{"formula": "SiH3N(C(CH3)(NCH3))(CH3) adsorbed on Ni/Si-terminated NiSi(010) (axes b < a < c)", "xc": "optB88-vdW//rev-vdW-DF2", "remark": "the same calculation in rev-vdW-DF2 missed its lab check", "adsorption energy (negative if bound) [eV]": -1.97, "formation energy (against CH4(g), NH3(g), SiH4(g) and H2(g)) [eV]": 2.20}
{"formula": "CpH adsorbed on Ir(111), with a quarter layer of O in fcc hollows (2×2)", "case": "coverage 0.98 per nm², intact", "xc": "vdW-DF2", "remark": "not checked against measurements; a bond of the surface opens", "adsorption energy (negative if bound) [eV]": -0.28}
{"formula": "H2 adsorbed on Mo(110) precovered with 3.6 Br per nm²", "case": "1.12 nm² cell", "xc": "r2SCAN+rVV10//rev-vdW-DF2", "remark": "the same calculation in rev-vdW-DF2 missed its lab check on clean surfaces", "adsorption energy (negative if bound) [eV]": -0.44}
{"formula": "EtOH adsorbed on amorphous SiO2 with 4.1 OH per nm²", "case": "coverage 0.69 per nm², intact", "xc": "RPA+rSE@PBEsol//r2SCAN+rVV10", "remark": "the same calculation in CCSD(T)-corrected RPA+rSE missed its lab check; one small patch, and a learned potential made the glass; the surface is metastable, as it has a lower form", "adsorption energy (negative if bound) [eV]": -0.96}
{"formula": "RuCpEt(CO)2 adsorbed on Si(100)-(2×1), with one H on each dimer atom", "case": "coverage 0.85 per nm², intact", "xc": "ωB97M-V//r2SCAN+rVV10", "remark": "not checked against measurements", "adsorption energy (negative if bound) [eV]": -0.63}
{"formula": "NH3 adsorbate on a bare m-HfO2(-111) slab", "case": "coverage 0.76 per nm², intact", "xc": "r2SCAN+rVV10", "adsorption energy (negative if bound) [eV]": -1.43}
{"formula": "SiO adsorbate on the Al/Co-terminated CoAl(110) facet", "xc": "rev-vdW-DF2", "remark": "this method missed its lab check", "adsorption energy (negative if bound) [eV]": -2.79, "formation energy (against H2O(g), SiH4(g) and H2(g)) [eV]": -1.48}
{"formula": "SF4 adsorbed on the hydroxylated (0001) surface of α-Al2O3, with 15.3 bridging OH groups per nm²", "case": "coverage 0.73 per nm², intact", "xc": "RPBE-D3//r2SCAN+rVV10", "remark": "not checked against measurements", "adsorption energy (negative if bound) [eV]": -0.71}
{"formula": "CO on bare TiN(111) (Ti termination)", "case": "coverage 1.08 per nm², intact", "xc": "rev-vdW-DF2", "remark": "the same calculation in r2SCAN+rVV10 missed its lab check", "adsorption energy (negative if bound) [eV]": -3.27}
{"formula": "AlCl3 bound to hydroxylated bixbyite-phase Y2O3(111), areal density of bridging OH 3.1/nm²", "case": "coverage 0.52 per nm², intact", "xc": "r2SCAN+rVV10", "remark": "not checked against measurements; counts from the monomer, though the vapour can be largely dimers", "adsorption energy (negative if bound) [eV]": -4.12}
{"formula": "RuF4 adsorbate on the aluminum-terminated (100) face of RuAl already covered by 9.3 additional aluminum atoms per square nanometer", "case": "1.07 nm² cell", "xc": "rev-vdW-DF2", "remark": "this method missed its lab check on clean surfaces; an adsorbed state may be short-lived", "adsorption energy (negative if bound) [eV]": -6.78, "change in adsorption energy from the clean surface (positive if weaker) [eV]": 1.60}
{"formula": "N2O(ads) on clean Ta(110)", "case": "coverage 0.81 per nm², intact", "xc": "rev-vdW-DF2", "remark": "the same calculation in r2SCAN+rVV10 missed its lab check; at best metastable, as a reacted form is lower in r2SCAN+rVV10", "adsorption energy (negative if bound) [eV]": -3.48}
{"formula": "CH3(ads) on PtSi(011) (b < a < c setting) with outermost Si layer", "xc": "RPBE//rev-vdW-DF2", "remark": "the same calculation in rev-vdW-DF2 missed its lab check", "adsorption energy (negative if bound) [eV]": -2.65, "formation energy (against CH4(g) and H2(g)) [eV]": -0.28}
{"formula": "BuOH adsorbed on bare α-MoO3(010)", "case": "coverage 0.77 per nm², intact", "xc": "RPBE-D3//r2SCAN+rVV10", "adsorption energy (negative if bound) [eV]": -0.38}
{"formula": "HF adsorbed on the fluorinated m-ZrO2(-111) surface with a surface F density of 18.0 nm⁻²", "case": "coverage 0.75 per nm², intact", "xc": "RPA+rSE@PBEsol//r2SCAN+rVV10", "remark": "not checked against measurements; the surface is metastable, as it has a lower form", "adsorption energy (negative if bound) [eV]": -0.72}
{"formula": "Cl2 adsorbed on β-Si3N4(0001) with 6.0 OH and 6.0 NH per nm²", "case": "coverage 0.67 per nm², intact", "xc": "rev-vdW-DF2//r2SCAN+rVV10", "remark": "not checked against measurements; the surface is metastable, as it has a lower form", "adsorption energy (negative if bound) [eV]": -0.30}